formula  space group  theory  volume-normalised absorption cross-section of a small spherical particle in water over 400–700 nm [μm²/μm³]  volume-normalised absorption cross-section of a small spherical particle in water over 700–1350 nm [μm²/μm³]
Ca2Ni4AlSi3  P-4m2  r²SCAN  27  5.7
AuAsTeO6  P-31c  r²SCAN  5.6  3.9
Ca2AlGe2  C2/m  r²SCAN  10  4.6
UCdBi2  No. 123  r²SCAN+rVV10  17  4.6
PtAuZn2  No. 25  r²SCAN  22  3.0
HfPoS  P3m1  r²SCAN+rVV10  19  3.0
Sc2CuAl3  No. 194  r²SCAN  17  6.0
Mg3Au2Al  Ibam  r²SCAN  15  2.0
Sc4AuGaC2  P-6m2  r²SCAN  18  7.3
LaAu2Zn4  No. 136  r²SCAN  15  4.2
SrLa2Cu2  No. 127  r²SCAN  30  5.5
La3Ir4Al7  No. 12  r²SCAN  17  4.6
Sr2PtCu3  No. 25  r²SCAN  19  11
Ta6MnIn  No. 200  r²SCAN  14  3.3
Pd3Au2Zn4  No. 12  r²SCAN  31  2.7
Dy2Pd2Pb  No. 127  r²SCAN  15  6.1
Sr3CaPd  No. 12  r²SCAN  63  6.6
Ca5Ge2P  No. 55  r²SCAN  17  7.5
Sc4Ga5Si2  No. 10  r²SCAN  13  5.8
Mg2Ru2Sn  No. 127  r²SCAN  16  4.7
CuPdPtSe4  No. 74  r²SCAN  18  5.7
HfPt6Zn5  No. 65  r²SCAN  14  5.0
Sc2ZrNiCu2In3  No. 38  r²SCAN  15  4.1
Ba3Bi2ScO9  No. 164  r²SCAN  7.4  3.0